DFT results

We ran r2SCAN on zirconium nickel germanide (ZrNi₃Ge₄) in Pm and found that its N(E) within ~0.2 eV of EF is 0.444 states/eV per atom.
We ran PBEsol on CuAl2-type FeGe₂ (+1% uniaxial strain along [100]) (remark: doubtful: the average over energy may be far from the value at the Fermi level itself, and can even change the other way) and found that its N(E) within ~0.2 eV of EF is 0.483 states/eV per atom.
When the Zr-Sc-Ga compound ZrScGa₄ in P6/mmm is calculated with LAK, the N(E) within ~0.2 eV of EF is 0.256 states/eV per atom.
When manganese boride (MnB₄) in Immm is calculated with SCAN, the N(E) within ~0.2 eV of EF is 0.099 states/eV per atom, the spin polarization near EF is -20.66 % and the largest on-site spin moment is 0.688 μB.
We ran HSE06 on the Ag-Cd compound Ag₇Cd in Fm3̄m and found that its N(E) within ~0.2 eV of EF is 0.257 states/eV per atom and its c12 is 82.88 GPa.
When the Ta-Rh-Co compound TaRh₂Co in Ama2 (on the lattice of WRh2Co) is calculated with HSE12, the N(E) within ~0.2 eV of EF is 0.422 states/eV per atom.
When the Ca-Ag-Al compound Ca₃Ag₂Al in P4/mmm is calculated with HSE06, the N(E) within ~0.2 eV of EF is 0.557 states/eV per atom.
We ran WC on Hf2OsPdP2 in P-4m2 and found that its N(E) within ~0.2 eV of EF is 0.029 states/eV per atom.
We ran SCAN+rVV10 on the Ni-Ag-Cu compound Ni₂AgCu₂ in I4mm and found that its N(E) within ~0.2 eV of EF is 0.669 states/eV per atom, its spin polarization near EF is -57.22 % and its largest on-site spin moment is 0.733 μB.
We ran BEEF-vdW on HfTi2Al2N5 in R-3m and found that its N(E) within ~0.2 eV of EF is 0.273 states/eV per atom.
When ZrCuSi in P63/mmc is calculated with HSE12s, the N(E) within ~0.2 eV of EF is 0.312 states/eV per atom.
When the Ir-Co-Rh-Al compound IrCoRhAl₄ in Amm2 (+2% biaxial strain in the (001) plane, other dimensions held) is calculated with LDA, the N(E) within ~0.2 eV of EF is 0.467 states/eV per atom.
When the Sr-Ni-Sn compound Sr₂Ni₆Sn in C2/m is calculated with PBEsol, the N(E) within ~0.2 eV of EF is 0.870 states/eV per atom.
We ran PBEsol on palladium silver arsenide (Pd₅Ag₂As) in I4/mmm (-2.25% biaxial strain in the (110) plane) and found that its N(E) within ~0.2 eV of EF is 0.488 states/eV per atom, its strain energy Es is 5.484 meV/atom and its average in-plane normal stress (+ tensile, − compressive) is -2.288 GPa.
When CoNi2 in C2/m is calculated with LDA, the N(E) within ~0.2 eV of EF is 1.095 states/eV per atom, the spin polarization near EF is -70.34 % and the largest on-site spin moment is 1.603 μB.
We ran PBEsol+D3 on gold tin antimonide (Au₂SnSb) in P4/mmm and found that its N(E) within ~0.2 eV of EF is 0.445 states/eV per atom and its Fermi-surface average of vF is 11.38 10⁵ m/s.
We ran r²SCAN+rVV10 on barium palladium gallium arsenide (Ba₂Pd₆GaAs) in R3̄m (-1% uniaxial strain along [0001]) (remark: doubtful: the average over energy may be far from the value at the Fermi level itself, and can even change the other way) and found that its N(E) within ~0.2 eV of EF is 0.284 states/eV per atom.
We ran r2SCAN on VNi5 in C2/m (on the lattice of NbNi5) and found that its N(E) within ~0.2 eV of EF is 1.084 states/eV per atom.
We ran LDA on CdYCu4 in F-43m and found that its N(E) within ~0.2 eV of EF is 0.455 states/eV per atom.
When the W-Ir compound WIr in Cmmm (+4.5% shear strain between [001] and [100]) is calculated with MGGAC, the N(E) within ~0.2 eV of EF is 0.714 states/eV per atom and the Fermi-surface average of vF is 3.999 10⁵ m/s.
When MnFe2MgN in P4/mmm (+2% biaxial strain in the (001) plane) is calculated with PBEsol, the N(E) within ~0.2 eV of EF is 0.817 states/eV per atom, the spin polarization near EF is -39.74 %, the largest on-site spin moment is 1.630 μB, the MAE per atom (> 0 for easy axis) is -0.024 meV/atom, the magnetocrystalline anisotropy energy density (positive for an easy axis) is -0.347 MJ/m³ and the orbital contribution to the magnetic moment of the most magnetic element is 0.034 μB.
When Ba4AsS3 in Pm-3m is calculated with LDA, the N(E) within ~0.2 eV of EF is 0.541 states/eV per atom.
We ran WC on LaYFe₂CSi₂ in Cm (+2.4% uniaxial strain along [010]) and found that its N(E) within ~0.2 eV of EF is 0.482 states/eV per atom.
We ran LDA on the Cd-Cu compound CdCu in P4/mmm and found that its N(E) within ~0.2 eV of EF is 0.253 states/eV per atom and its Fermi-surface average of vF is 13.87 10⁵ m/s.
We ran SOGGA on Zr4NiGaN2 in P-6m2 (-1.5% biaxial strain in the (0001) plane) and found that its N(E) within ~0.2 eV of EF is 0.637 states/eV per atom, its strain energy Es is 6.623 meV/atom and its average in-plane normal stress (+ tensile, − compressive) is -4.672 GPa.
We ran PBEsol on TiVGe2 in Pmm2 (+3% biaxial strain in the (100) plane) and found that its N(E) within ~0.2 eV of EF is 0.647 states/eV per atom, its Fermi-surface average of vF is 4.014 10⁵ m/s, its strain energy Es is 18.62 meV/atom and its average in-plane normal stress (+ tensile, − compressive) is 7.327 GPa.
When the V-Mn-Ru compound V₄MnRu in P4/mmm is calculated with BLYP, the N(E) within ~0.2 eV of EF is 0.673 states/eV per atom.
We ran PBEsol on ordered Zr₀.₅Ti₀.₅Co in Fm3̄m (-1.6% biaxial strain in the (111) plane) and found that its N(E) within ~0.2 eV of EF is 1.234 states/eV per atom, its Fermi-surface average of vF is 2.971 10⁵ m/s, its spin polarization near EF is -5.41 %, its largest on-site spin moment is 0.387 μB, its strain energy Es is 3.401 meV/atom and its average in-plane normal stress (+ tensile, − compressive) is -1.901 GPa.
We ran r²SCAN+D3(BJ) on tungsten niobium sulfide (WNb₂S₆) in P6̄m2 (at 2 GPa) and found that its N(E) within ~0.2 eV of EF is 0.555 states/eV per atom.
We ran rMS-RPBEl on V2IrNi2Si4 in P3m1 (-2% uniaxial strain along [0001]) and found that its N(E) within ~0.2 eV of EF is 0.478 states/eV per atom, its spin polarization near EF is 13.77 % and its largest on-site spin moment is 0.794 μB.
When Ga₄NAs₃ in Cm is calculated with rSCAN, the N(E) within ~0.2 eV of EF is 0.029 states/eV per atom.
When YTeSe₂O in P4/nmm (on the lattice of LaTeSe2O) is calculated with r2SCAN, the N(E) within ~0.2 eV of EF is 0.149 states/eV per atom.